First-principles data

- RhAl(001)/KNbO3(001)/RhAl(001) capacitor (P4mm film, Rh-terminated electrodes) under short-circuit boundary conditions, 16 cation planes thick, ending in NbO2 below and KO above, CsCl-type RhAl strained to fit the film, abrupt single-domain model, polarized toward the top interface, reached by spontaneous reversal from the opposite polarity: HSE06 band edges on the r2SCAN+rVV10 line-up (remark: this method missed its lab check; the electrode is strained by up to 5.6%; sensitive to the k-mesh; carriers spilled into the film in r2SCAN+rVV10, so barriers and fields reflect a pinned band edge, not the interface) EC − EF at the interface that the polarisation points away from 0.24 eV, electron barrier Φe at the interface with positive bound polarization charge 0.02 eV, p-type Schottky barrier with polarisation pointing away from the interface 2.67 eV, Schottky barrier for holes ΦBp (P toward the contact) 2.89 eV
- amorphous In-Ga-Zn-O (In:Ga:Zn = 2:1:3), nearest metal to an H on metal at an O vacancy holding one H (charge -1; with two electrons trapped on metals): LAK on r2SCAN geometries (remark: such values missed their lab check; a learned potential made the glass; most sites may ionize in a larger cell; some sites aren't minima in HSE06; some sites include a lasting rearrangement of the glass; most sites are probably less stable than at charge +1) average absolute value of e²qQ/h (C_Q) for ⁶⁷Zn at 11 such sites occupied by zinc 23.9 MHz, ⁶⁷Zn C_Q magnitude (min of 11 Zn sites) 9.9 MHz, largest absolute ⁶⁷Zn quadrupole coupling constant C_Q among 11 sites occupied by Zn 38.5 MHz, variability (1 SD) in the magnitude of the ⁶⁷Zn QCC (C_Q) across 11 Zn-occupied sites 8.3 MHz, average absolute quadrupolar coupling constant C_Q of Zn-67, 8 sites bonded to 3 O and 1 H 24.1 MHz, average absolute quadrupolar coupling constant C_Q of Zn-67, 3 sites bonded to 4 O and 1 H 23.6 MHz
- monoclinic hafnia, Nb–Si complex (Nb_Hf–Si_Hf), μ_tot(q = -2) = 1 μB, μ_tot(q = -3) = 2 μB: DD-r2SCAN (remark: may be a broken-symmetry spin state; the pair isn't bound at some charges; such values missed their lab check) ΔE_rel at q = -2, initial geometry q = -3 1.22 eV, Huang–Rhys factor on the q = -2 potential energy surface, starting from the q = -3 structure 22, ħω_eff, charge state q = -2, along the -2/-3 configuration coordinate 50 meV, ΔE_rel at q = -3, initial geometry q = -2 1.05 eV, Huang–Rhys factor on the q = -3 potential energy surface, starting from the q = -2 structure 20, ħω_eff, charge state q = -3, along the -2/-3 configuration coordinate 46 meV
- unsaturated bond on a Ga atom bonded to three N atoms, close to the interface of HfO2 on GaN(0001), 0.7 Å into the GaN from interface 1, the Ga face, (0001), of GaN against HfO2, total charge 0, reaction: Ga• + H2 → Ga-H + H: r2SCAN+rVV10 (remark: one path at one site in one model; not checked against measurements) ΔE of reaction, isolated reactants to isolated products 1.09 eV
- HfZrO4 [Pc], Rh on Hf's site, net spin 0 μB at charge -3 and 1 μB at charge -4, in a metastable form at charge -3: r2SCAN (remark: it has rearranged away from the named sites; one charge is never the lowest (negative U); the host also self-traps holes; such energies were too low in their lab check) photon energy of vertical emission on hole capture at charge -4, if radiative 2.43 eV
- gas-phase dissociative ionization e⁻ + Sc(NHMe)3 → Sc(NHMe)2⁺ + NHMe + 2 e⁻: PBE0-D3(BJ)//ωB97X-D3(BJ) (remark: not checked against measurements) thermodynamic threshold energy at 0 K 9.32 eV
- wurtzite aluminum nitride, Ge–vacancy complex (Ge_Al–Vac_Al), charge +1, spin 3/2, about Cs symmetry, nucleus: Al with 4 N at 1.87 to 1.89 Å, 1.88 Å from the atom with the most spin, mean of 2 alike: HSE06 (remark: the isotropic part lacks core polarization) principal ²⁷Al hyperfine coupling of smallest magnitude -8.66 MHz, principal ²⁷Al hyperfine coupling of second-largest magnitude -9.68 MHz, largest-magnitude principal value of the ²⁷Al hyperfine tensor -9.90 MHz
- amorphous Ga-Zn-O with Ga:Zn = 5:1, Ga atom (with a share of the trapped electrons; neighbours O at 1.87, 1.94, 1.95 and 2.03 Å; nearest metal Ga at 2.47 Å; 4.9 Å from the defect) at interstitial H (charge -1; as a hydroxyl; nearest metals Ga at 2.3 Å, Zn at 2.4 Å, Ga at 2.6 Å, Ga at 3.1 Å and Zn at 3.2 Å): r2SCAN (remark: not checked against measurements; a learned potential made the glass; metals trap two of the electrons; without the cell's charged background, about 0.2 eV higher per unit of positive charge; with the core hole its sign may differ) initial-state Ga 1s binding energy relative to the average for gallium in the defect-free film -0.57 eV, defect-induced initial-state shift in the Ga 1s binding energy of the same atom -0.16 eV
- Si(100)-2×1 with both atoms of every dimer capped by a single H, reaction Si-H* + Cu(dmap)2 → Si-Cu(dmap)* + Hdmap (ligand exchange on a hydrogen-ended surface; dmap = 1-dimethylamino-2-propoxo), surface cell area 1.18 nm²: r2SCAN+rVV10 ZPE correction to the adsorption energy of the unreacted adsorbed state 0.00 eV, zero-point vibrational contribution to the energy of reaction, from isolated reactants to isolated products 0.10 eV
- α-cristobalite SiO2(101) with a single-silanol density of 4.9 nm⁻², reaction O-SiH2(NMe2)* + H2O → O-SiH2(OH)* + HNMe2 (co-reactant's ligand exchange; following O-H* + SiH2(NMe2)2 → O-SiH2(NMe2)* + HNMe2; the grafted Si is bonded to one O of the surface), 1.63 nm² surface cell: HSE06-D3(BJ)//r2SCAN+rVV10 with a CCSD(T) cluster correction (remark: not checked against measurements) reactant adsorption energy (negative if bound) -0.69 eV, reaction energy from separated reactants to separated products -0.05 eV, reaction energy from isolated reactants to adsorbed products (before desorption) -0.73 eV, energy change on desorption of the product molecule (adsorbed → gas) 0.68 eV
- gaseous Nb(O)HEt2⁻, doublet, rearranged, anion of: diethylhydridooxoniobium: ωB97X-D3(BJ) Nb Hirshfeld charge 0.50 e, O Hirshfeld charge -0.53 e, spin population (Hirshfeld) of the niobium atom 0.85, spin population (Hirshfeld) of the oxygen atom -0.01
- interstitial O near the interface of SiO2 on 4H-SiC(11-20), 3.5 Å into the amorphous SiO2 from interface 1, bonded to 1 O + 1 Si at charge +1, bonded to 2 Si at charge -2: HSE06 (remark: one site in one model; its depth differs with its charge) net spin polarization N↑ − N↓ in charge state -2 0.00 Bohr magnetons, O–Si bond length, the shortest bond of the O atom, in charge state -2 1.574 Å, IAO-based partial atomic charge on O at total charge -2 -0.94 e
- β-Si3N4 (0001) surface with NH2 and NH densities of 6.0 and 6.0 nm⁻², respectively, reaction N-SiH2Cl* + H → N-SiH2* + HCl (ligand's removal by a hydrogen atom; following N-H* + SiH2Cl2 → N-SiH2Cl* + HCl; the grafted Si is bonded to one NH of the surface), surface cell area 1.50 nm²: ωB97M-V//r2SCAN+rVV10 (remark: not checked against measurements; a lower path may exist) forward reaction barrier from the adsorbed state 0.91 eV, apparent activation energy (TS relative to the separated reactants) 0.92 eV, reverse reaction barrier relative to the adsorbed product state 0.53 eV, overall reaction barrier, maximum energy rise from any state to a subsequent state, including product desorption 0.92 eV
- aqueous cleavage of the Si-O bond of Si(OH)2-O in the ring Si(OH)2O(SiH2O)3 (a cluster model of SiO2) by two HF, 3 extra explicit H2O, [preassociated etchant] = 1 M, associative mechanism: ωB97M-V/SMD//B3LYP-D4 (remark: this method missed its lab check) ΔG of the reactant complex vs. separated reactants (25 °C) 28.4 kJ/mol, ΔG of TS1 for Si-F bond formation at 25 °C with respect to the separate reactants 50.1 kJ/mol, relative free energy ΔG of the adduct IM1 at 25 °C (separated reactants taken as zero) 49.7 kJ/mol, Gibbs energy ΔG of the 2nd intermediate (addition complex) relative to the infinitely separated reactants at 25 °C 17.0 kJ/mol, free energy of TS3 with respect to the isolated reactants at 25 °C for Si–O bond cleavage with 4 hydrogen transfers 53.6 kJ/mol, product-complex free energy at 25 °C, referenced to the free reactants 13.2 kJ/mol
- reaction Ru(EtCp)2* → Ru(EtCp)* + (EtCp)* on Al-terminated RuAl(100) precovered with 6.2 CH3 per nm², 1.61 nm² surface supercell: harmonic transition-state theory on optB88-vdW//rev-vdW-DF2 (remark: the same calculation in rev-vdW-DF2 missed its lab check on clean surfaces' barriers; only an estimate, as no saddle converged; may be too fast, as any rise to the separated fragments isn't counted) log₁₀ of the forward rate constant kf (s⁻¹) at 200 °C -15.5, log₁₀ of the forward rate constant kf (s⁻¹) at 300 °C -10.6, log₁₀ of the forward rate constant kf (s⁻¹) at 400 °C -7.2, common logarithm of the reaction probability per surface collision from the gas phase at 300 °C, layer blocking not included -20.6
- WS2 (tungsten disulphide) [P6_3/mmc], 2H, uniaxial tensile stress along [2-1-10]: r2SCAN+rVV10 (remark: the structure may change to another form before the highest stress) gap between the layers (at 17.2% tensile strain) 2.971 Å, gap between the layers (at 17.5% tensile strain) 2.948 Å, gap between the layers (at 17.8% tensile strain) 2.957 Å, gap between the layers (at 18.1% tensile strain) 2.956 Å, gap between the layers (at 18.8% tensile strain) 2.959 Å, gap between the layers (at 19.4% tensile strain) 2.957 Å
- reaction Rh(MeCp)(chd)* → Rh(chd)* + (MeCp)* on Rh(100), chd: 1,3-cyclohexadiene: harmonic transition-state theory on RPBE//rev-vdW-DF2 (remark: an adsorbed state has a lower form, perhaps behind a barrier; the path may rise further; only an estimate, as no saddle converged; the reactant is unbound in this method, so this means little) log₁₀ of the forward rate constant kf (s⁻¹) at 200 °C 9.9, log₁₀ of the forward rate constant kf (s⁻¹) at 300 °C 10.3, log₁₀ of the forward rate constant kf (s⁻¹) at 400 °C 10.6
- wurtzite gallium(III) nitride, Fe–vacancy complex (Fe_Ga–Vac_Ga), μ_tot(q = 0) = 2 μB, μ_tot(q = -1) = 3 μB: DD-r2SCAN (remark: the spin is unsure; may be a broken-symmetry spin state; the carrier changes its orbital on the way; the carrier moves to other atoms on the way, and a lower barrier may exist; such barriers missed their lab check, and real ones can be far lower) Marcus barrier for valence-band hole capture by the -1 charge state 0.72 eV
- diamond-cubic germanium, As–H complex (As_Ge–H_i), at the measured lattice, charge 0, C3v symmetry, local vibrational mode: the highest of 2, mainly a stretch of Ge-H: r2SCAN (remark: the cell may be too small) mode kinetic energy fraction on the defect H 0.99, angle between ⟨111⟩ and the displacement of the defect H atom 0 deg
- bare Ru(0001) following iodine adsorption, 1.3 × 10¹⁴ cm⁻² I added, reaction I(g) → I(surface), surface unit cell of 0.76 nm²: rev-vdW-DF2//r2SCAN+rVV10 (remark: r2SCAN+rVV10 missed its lab check) mean energy change of the reaction on going from zero to this coverage -3.59 eV
- amorphous Ga-Zn-O with Ga:Zn = 1:2, Zn atom (neighbours O at 1.97, 2.02, 2.13 and 2.24 Å; H at 1.64 Å; nearest metal Zn at 2.57 Å; 1.64 Å from the defect) at interstitial H (charge -1; as H on metal; nearest metals Zn at 1.6 Å, Zn at 1.7 Å, Zn at 2.3 Å, Zn at 2.5 Å and Ga at 2.9 Å): r2SCAN ΔSCF (remark: not checked against measurements; a learned potential made the glass; usually not the lowest form at this charge; without the cell's charged background, about 0.2 eV higher per unit of positive charge) Zn 2p core-level shift (CLS) from the mean Zn binding energy in the pristine film -0.12 eV
- H interstitial in 1:1:2 (In:Ga:Zn) amorphous In-Ga-Zn oxide, averaged over samples: DD-PBE0 + transition-state theory with r2SCAN prefactors (remark: a learned potential made the glass; the activation energy is too high, to judge by measurements) log₁₀ D_eff (cm² s⁻¹) at 100 °C, accounting for trapping in charge state -1, with the Fermi level at the conduction-band minimum -18.4, log₁₀ D_eff (cm² s⁻¹) at 200 °C, accounting for trapping in charge state -1, with the Fermi level at the conduction-band minimum -14.8
- bilayer α-In2Se3-type In2S3 with both fourfold sides at the interface, sliding from AcBbA BcCaB to AcBbA CaAbC stacking, biaxially strained by -4%, stacking written from the bottom layer up, anion sites capitalized: r2SCAN+rVV10 (remark: not checked against measurements) absolute electrostatic potential step across an isolated α-In2Se3-type In2S3 layer on this lattice 1.691 V, monolayer 2D elastic constant C11 109.4 N/m, monolayer 2D elastic constant C12 47.2 N/m
- monoclinic ZrO2 [P21/c], Sr on Zr's site next to Ta on Zr's site, charge 0, spin 1/2, about C1 symmetry, nucleus: Zr with 7 O at 2.03 to 2.47 Å, 2.04 Å from the atom with the most spin: r2SCAN on HSE06 geometries (remark: this charge is never the stable one; the isotropic part is numerically unsure by about 3 MHz; the isotropic part lacks core polarization; in a test radical the isotropic part was over 25% off the all-electron value) isotropic component of the ⁹¹Zr hyperfine tensor 12.3 MHz
- Zn2SnO4 (P4122) with 12.5% Ti substitution for Zn (3.1×10²¹ cm⁻³), neutral dopants periodically arranged on sites with 6-fold oxygen coordination, undoped lattice constants from r2SCAN, SOC omitted: HSE06 on r2SCAN geometries (remark: this method missed its lab check) optical effective mass along the c axis (undoped host, rigid bands, same electron concentration) 0.556 m0, optical effective mass perpendicular to the c axis (undoped host, rigid bands, same electron concentration) 0.573 m0
- cubic lanthana [Ia-3], Pd substitutional on La (Pd_La), at the 8a Wyckoff position, CN = 6 (O), d_avg = 2.45 Å, Δμi = 0 for all exchanged species, referenced to the pure elements: rev-vdW-DF2 with HSE06 band edges (remark: not checked against measurements) formation energy ΔEf with the Fermi level at the center of the bandgap 9.02 eV, most stable charge state with the Fermi level at midgap -1 e
- wz-AlN:Ga,Gd with 4.17% Ga and 4.17% Gd as percentages of all cation sites, zero stress, one Al44Ga2Gd2N48 special quasirandom structure (SQS): HSE06 √(C33^D/ρ) 10.14 km s⁻¹
- amorphous In-Zn-O with In:Zn = 1:1, In atom (neighbours O at 2.12, 2.15, 2.16, 2.18 and 2.23 Å; nearest metal Zn at 3.01 Å; 4.53 Å from the defect) at an O vacancy holding one H (charge 0; as H on metal; the missing O was bonded to 1 In and 2 Zn; nearest metals Zn at 1.6 Å, In at 2.1 Å, Zn at 2.3 Å, In at 2.9 Å and Zn at 3.4 Å): LAK on r2SCAN geometries (remark: a learned potential made the glass; this form is never the stable one in HSE06) s-like net spin within the atom's PAW radius 0.002 electrons, p spin population ρp inside the atom's PAW sphere 0.004 electrons, nd↑ − nd↓ in the atom's PAW sphere 0.001 electrons
- RuO2 (ruthenium(IV) oxide) [P4_2/mnm], B trapped at a vacancy of Ru, boron with 3 O in its first coordination shell: r2SCAN (remark: not checked against measurements; run without spin, though r2SCAN would give the crystal moments) Eb of interstitial B to the vacancy (no ZPE, Eb > 0 for attraction) 2.86 eV, vacancy trapping energy of interstitial boron with zero-point correction (positive when trapping is favorable) 2.85 eV
- aqueous SiF3-CH2CH2SiH3 + H3O⁺ acid hydrolysis reaction (Si–C cleavage, cluster model of SiC or SiCO), microsolvated by 3 extra waters, 1 mol/L etchant, associative route: PBE0-D3(BJ)/SMD//B3LYP-D4 (remark: this method missed its lab check; probably too high, as the hydronium must stay beside the bond) activation free energy at 25 °C (largest rise from the reactants or any earlier minimum) 175.3 kJ/mol, log10 of the reaction rate per bond in 1/s from the Eyring equation at 25 °C with 1 M etchant -17.9
- VCl4 + Si2H6 → V(SiH3)Cl3 + SiH3Cl (silylation, gas phase): ωB97X-D3(BJ) entropy of reaction at 298 K and 1 bar 17.1 J/(mol K), zero-point vibrational energy contribution to the heat of reaction 1.3 kJ/mol
- bulk diffusion of N in fcc Ir: r2SCAN (remark: this method missed its lab check) activation enthalpy of diffusion, including any defect formation enthalpy 2.26 eV